First-principles data

According to r²SCAN+U, KNiMnSbO6 [No. 182] (remark: the magnetic order is undecided) has a net magnetic moment μ of 0.00 μ_B/atom.
According to DFT (PBEsol), CeZr3C2N2 [P21/m] has a net magnetic moment μ of 0.00 μ_B/atom.